When the SiGe (110)/ScGa interface is calculated with r2SCAN with HSE06 band edges (remark: this method failed its lab check), the Schottky barrier height for electrons is 0.52 eV and the Schottky barrier height for holes is 0.51 eV.

We ran r2SCAN with HSE06 band edges on the α-Ga2O3 (0001)/RuAl interface (remark: this method failed its lab check) and found that its Schottky barrier height for electrons is 0.43 eV and its Schottky barrier height for holes is 4.20 eV.

When a Nb3Te (110) [Pm-3n] contact on AlP (110) [F-43m] is calculated with r2SCAN+rVV10 with HSE06 band edges (remark: this method failed a lab check: a barrier's change between two metals on one substrate), the Schottky barrier height for electrons is 0.66 eV and the Schottky barrier height for holes is 1.60 eV.

When AlF3 (11−20) covered by Ag (001) is calculated with r2SCAN+rVV10 with HSE06 band edges, the Schottky barrier height for electrons is 1.50 eV.

We ran r2SCAN with hybrid band edges on amorphous Ga0.6La0.4O1.5 on 4H-SiC (remark: a learned potential made the glass; this method failed a lab check: barrier for electrons) and found that its conduction band offset (Ga0.6La0.4O1.5 relative to 4H-SiC) is -0.168 eV.

We ran r2SCAN with HSE06 band edges on La5Si3 on Si(111), with segregated Ti (remark: this method failed its lab check) and found that its Schottky barrier height for electrons is 0.30 eV and its Schottky barrier height for holes is 0.82 eV.

We ran r2SCAN+rVV10 with HSE06 band edges on a PtSi (100) [Pnma] contact on GaN (10-10) [P63mc] (remark: this method failed a lab check: a barrier's change between two metals on one substrate) and found that its Schottky barrier height for electrons is 1.30 eV and its Schottky barrier height for holes is 1.90 eV. In the lab, PtSi on GaN shows a Schottky barrier for electrons of 0.8 eV (approximate value).

When an Ag2F (10-10) [P-3m1] contact on FeP2 (001) [Pnnm] is calculated with r2SCAN+rVV10 with HSE06 band edges (remark: this method failed a lab check: a barrier's change between two metals on one substrate), the Schottky barrier height for electrons is 0.57 eV and the Schottky barrier height for holes is 1.05 eV.

When Fm-3m Ir(110) on Pmc21 InGaN2(100) [wurtzite (11-20)] is calculated with r2SCAN+rVV10 with HSE06 band edges (remark: this method failed a lab check: a barrier's change between two metals on one substrate), the Schottky barrier height for electrons is 0.12 eV and the Schottky barrier height for holes is 1.47 eV.

When the GaN (10-10)/ErH2 interface is calculated with r2SCAN with HSE06 band edges (remark: this method failed its lab check; 4f levels left out), the Schottky barrier height for electrons is 0.79 eV and the Schottky barrier height for holes is 2.36 eV.

We ran r2SCAN with HSE06 band edges on the diamond (001)/Ag3In interface (remark: this method failed its lab check) and found that its Schottky barrier height for electrons is 4.32 eV and its Schottky barrier height for holes is 0.98 eV.

When a ZrRu (110) [Pm-3m] contact on Ag2GeO3 (011) [P212121] is calculated with r2SCAN+rVV10 with HSE06 band edges (remark: this method failed a lab check: a barrier's change between two metals on one substrate), the Schottky barrier height for electrons is -0.16 eV and the Schottky barrier height for holes is 1.40 eV.

When the c-BN (110)/LaSi2 interface is calculated with r2SCAN with HSE06 band edges (remark: this method failed its lab check), the Schottky barrier height for electrons is 1.95 eV and the Schottky barrier height for holes is 3.83 eV.

When the Ni (100)–single-layer α-In2Se3 (octahedral In down) interface is calculated with r2SCAN+rVV10 with HSE06 band edges (remark: the sheet didn't stay whole; this method failed a lab check: a barrier's change between two contacts, against spectra), the Schottky barrier height for electrons is 0.034 eV and the Schottky barrier height for holes is 1.504 eV.

When HfSi on Cd2SeTe(001) is calculated with r2SCAN with HSE06 band edges (remark: this method failed a lab check: a barrier's change between two contacts on one III–V crystal; this method failed a lab check: a barrier's change between two nitrides or other such compounds on Si or Ge), the Schottky barrier height for electrons is 0.23 eV and the Schottky barrier height for holes is 0.87 eV.

We ran r2SCAN with HSE06 band edges on the diamond (110)/C49-TiSi2 interface (remark: this method failed its lab check) and found that its Schottky barrier height for electrons is 4.23 eV and its Schottky barrier height for holes is 1.07 eV.